Calculated properties

Q: What does r²SCAN ΔSCF on HSE06 geometries give for an N atom (bonded to 3 Si at 1.73 to 1.79 Å; 5.7 Å into the amorphous Si3N4 from the interface at the metal face (0001) of Al0.25Ga0.75N) in a stack of Si3N4 on polar Al0.25Ga0.75N surfaces (remark: atoms' shifts narrowly missed their lab check; one small model of the interface; includes this model's interface dipole)?
A: The core-level N 1s binding-energy shift (relative to the mean line inside the Al0.25Ga0.75N) is 0.39 eV.

Q: What does DFT-PBEsol give for the band of the O-H stretch of OH bonded to two Zr (the higher in wavenumber of 2 such; one mode per cell) at the reacting site after the step O-H* + MoO2Cl2 → O-MoO2Cl* + HCl on hydroxylated monoclinic ZrO2(-111) slab carrying 4.5 bridging OH groups per square nanometer (1.3 nm² cell) (remark: the product may have lower forms)?
A: The mean length of the stretching bonds is 0.969 Å.

Q: What does HSE06-D3(BJ) on r²SCAN+rVV10 geometries give for the H-WSTe-on-MoSe2 bilayer (AbA CbC, upper layer S-W-Te from the interface outward) (sites lettered from the bottom, anions in capitals, strained to a common lattice) (remark: not checked against measurements)?
A: The electrostatic potential step (vacuum above minus below) is 1476.3 mV.

Q: What does a collision-limit estimate on CCSD(T)//PBE0-D3(BJ) give for the gas-phase reaction Ge(nBu)Cl3 → GeCl3 + nBu (remark: not checked against measurements)?
A: The log10 of an upper bound on the high-pressure rate constant in s⁻¹ (200 °C) is -16.4, the log10 of an upper bound on the high-pressure rate constant in s⁻¹ (300 °C) is -10.0 and the log10 of an upper bound on the high-pressure rate constant in s⁻¹ (400 °C) is -5.5.

Task: estimate the transition-state theory on optB88-vdW//r²SCAN+rVV10 result for MoCl5 adsorbed on a full inhibitor layer of acetic acid (bound by AcOH + OH* → C2H3O2* + H2O; 5.6 per nm²) on Cu2O(100) with 5.6 bridging OH per nm² (a model of copper's native oxide) (1.43 nm² cell) (remark: not checked against measurements; its electronic state is in doubt; with estimated vibrations).
Answer: Arrhenius activation energy of molecular desorption (400 °C) 0.87 eV, log10 of the rate constant of molecular desorption in s⁻¹ (250 °C) 8.3, log10 of the rate constant of molecular desorption in s⁻¹ (400 °C) 10.2 and log10 of the rate constant of molecular desorption in s⁻¹ (550 °C) 11.4

Task: estimate the r²SCAN ΔSCF result for the Ge–C complex (Ge(Si)–C(O)) in low quartz (silicon(IV) oxide) (charge -2, atom: Ge with 3 O at 1.78 to 1.80 Å and 1 C at 1.81 Å, part of the defect) (remark: such values missed their lab check).
Answer: core-level Ge 2p binding-energy shift (relative to Ge on Si's site at charge 0) -2.84 eV, initial-state part of the Ge 2p shift (relative to Ge on Si's site at charge 0) -2.44 eV and final-state (screening) part of the Ge 2p shift (relative to Ge on Si's site at charge 0) -0.40 eV

Task: estimate the PBE0-D3(BJ) on r²SCAN+rVV10 geometries result for the reaction Al-O + NH3 → Al-NH2 + H-O of one molecule with one Al-O bond in Zr2Al2O7 with an amorphous structure (at one 1.85 Å bond picked as typical, with the attacked Al bonded to 6 O, and the leaving O to 2 Al and 1 Zr at angles of 111° and 114° to the bond) (remark: not checked against measurements; a learned potential made the glass; other bonds change too; the search is unsure in glasses with a metal).
Answer: energy of the molecule beside the bond before it reacts (relative to the free gas and the empty glass) 2.15 eV

Q: What does PW6B95-D3(BJ)//ωB97X-D3(BJ) give for the gas-phase abstraction Ru(EtCp)(dmpd) + CH3 → Ru(cyclo[C(CHCH3)CHCHCHCH])(dmpd) + CH4 (dmpd: 2,4-dimethylpentadienyl) (remark: the same calculation in ωB97M-V missed its lab check on activation energies)?
A: The activation enthalpy at 298 K (from separated reactants, doublet path) is 26.8 kJ/mol.